Computed values

## Rh in Fm-3m, B step (close-packed, with a triangular microfacet) on the (111) surface, unreconstructed, one layer high
r2SCAN+rVV10 on rescaled PBEsol geometries results
remark: this method missed its lab check; run without spin, though a magnetic state lies lower
E_step per unit length (extrapolated to L → ∞ from terrace widths L = 5.4–14.6 Å): 188.1 meV/Å

## hydroxylated α-Al2O3(0001), with 15.3 bridging OH per nm², band of the umbrella of CH3 bonded to O (3 modes per cell) at the reacting site after the step O-H* + Hf(OMe)4 → O-Hf(OMe)3* + MeOH, 1.4 nm² cell
PBEsol results
remark: such values missed their lab check in r2SCAN+rVV10; the product may have lower forms
harmonic band position averaged over modes with intensities as weights: 1393 cm-1

## gas-phase dissociative ionization e⁻ + InMe2(SMe) → InMe(SMe) + CH3⁺ + 2 e⁻
CCSD(T)//ωB97X-D3(BJ) results
remark: not checked against measurements
thermodynamic threshold (T = 0 K): 12.49 eV

## densified amorphous SiO2, one CH4 molecule, at one cell's bottleneck, in a ring of 7 Si and 7 O atoms, centred 1.84 Å from the nearest atom of the undisturbed glass, closest contact H to O 1.82 Å, at the transition state
r2SCAN+rVV10 results
remark: the glass is a bond-switching model
harmonic vibrational frequency of the guest's 13th highest mode with the glass atoms frozen: 350 cm-1
harmonic vibrational frequency of the guest's 14th highest mode with the glass atoms frozen: 310 cm-1